Calculated properties

[HSE06 on r2SCAN+rVV10 geometries] isolated slab of 3 cation layers cleaved from bulk rutile SnO2 (P42/mnm) along the (101) plane, no adsorbates (remark: not checked against measurements): surface energy per unit area (mean of both faces) = 1.64 J/m², total energy minus that of the bulk rutile (P42/mnm) phase = 926.8 meV per cation, absolute value of the vacuum-level discontinuity across the film = 0.00 eV